Calculated properties

Task: estimate the r2SCAN result for the (10-10) surface of NbCo (P63/mmc) (4.3 Å film) (remark: doubtful).
Answer: surface energy per unit area 2.7 J m-2

Q: What does MACE-MPA-0 (machine-learned potential) give for a (11-20)-oriented hexagonal RbZnP surface (P-6m2, No. 187) (10.1 Å thin film)?
A: The surface energy per unit area is 0.4 J m-2.

Task: estimate the PBEsol result for a (100)-oriented monoclinic PtNi₂ surface (C2/m, No. 12) (3.9 Å thin film).
Answer: surface energy per unit area 2.5 J m-2

Task: estimate the r²SCAN+rVV10 result for a (110)-oriented tetragonal Co₃CuAl₂ surface (P4mm, No. 99) (7.9 Å thin film) (remark: doubtful: it includes the strain energy of another functional's geometry).
Answer: surface energy per unit area 2.0 J m-2

Q: What does PBEsol give for a (101)-oriented tetragonal Y₄Sc₃ surface (I4/mmm, No. 139) (10.2 Å thin film)?
A: The surface energy per unit area is 1.2 J m-2.

Task: estimate the r2SCAN result for a (010)-oriented orthorhombic CdZn₂STe₂ surface (Imm2, No. 44) (12.8 Å thin film).
Answer: surface energy per unit area 0.4 J m-2

Task: estimate the HSE06 result for a (010)-oriented monoclinic CdHgZn₃Te₅ surface (Cm, No. 8) (8.8 Å thin film).
Answer: surface energy per unit area 0.2 J m-2

Task: estimate the MEAM (force field) result for a (110)-oriented tetragonal Pt₃Ni₅ surface (P4/mmm, No. 123) (5.6 Å thin film).
Answer: surface energy per unit area 2.0 J m-2

Q: What does PBEsol give for a (11-20)-oriented rhombohedral SrNiSi₂ surface (R3m, No. 160) (9.7 Å thin film)?
A: The surface energy per unit area is 1.0 J m-2.

Q: What does LDA give for the (110) surface of RhCoZnSn (F-43m) (8.6 Å film) (remark: doubtful: it includes the strain energy of another functional's geometry)?
A: The surface energy per unit area is 1.6 J m-2.

Q: What does PET-OMat-S (machine-learned potential) give for the (100) surface of EuFCl (P4/nmm) (10.1 Å film)?
A: The surface energy per unit area is 0.4 J m-2.

Task: estimate the optPBE-vdW result for the (010) surface of LaIrAl (Pnma) (6.4 Å film) (remark: doubtful: it includes the strain energy of another functional's geometry).
Answer: surface energy per unit area 1.3 J m-2